With r2SCAN+rVV10//rev-vdW-DF2, we obtain for the reaction Rh(MeCp)(chd)* → Rh(cyclo[C(CH2)CHCHCHCH])(chd)* + H* on Rh(111) precovered with 10.2 H per nm² (1.57 nm² cell, chd: 1,3-cyclohexadiene) (remark: the same calculation in rev-vdW-DF2 missed its lab check on clean surfaces' barriers; the slab's lower magnetic state isn't used) an Ea from the adsorbed reactant of 0.35 eV and a transition-state energy relative to that on the clean surface, both referenced to the gas phase of 0.17 eV.

With r2SCAN, we obtain for a Zn atom (bonded to 5 O; to 4 O without the defect; 3.23 Å from the defect) at an O vacancy holding one H (charge -1; as H on metal; the missing O was bonded to 1 In, 1 Ga and 2 Zn; nearest metals Zn at 1.6 Å, Ga at 1.7 Å, Zn at 2.0 Å, In at 2.6 Å and Zn at 3.2 Å) in a-InGaZnO (In:Ga:Zn = 4:2:3) (remark: such values missed their lab check; a learned potential made the glass; it may ionize in a larger cell; metals trap two of the electrons, and in HSE06 such forms are almost never as stable as charge +1) a ⁶⁷Zn quadrupole coupling constant (C_Q) of 37.5 MHz and a ηQ of 0.39.